Computed values

a mean-field microkinetic model on optB88-vdW//rev-vdW-DF2 (worse than guessing on published processes) gives Rh-on-Rh(111) thermal ALD with a cyclopentadienyl(butadiene)rhodium dose ahead of each (CH3)2NNH2 dose (doses: 10 Pa for 2 s then 100 Pa for 10 s, with 5 s purges) (remark: this model missed its lab check; the precursor already loosens a ligand as it lands; the model has no sink for the precursor's carbon, so any that stays limits growth; no growth of Rh, with solid C favoured; that may be false, as this functional puts deposition too far uphill) a net areal density of Rh atoms added per cycle at 300 °C of 0.00 atoms/nm².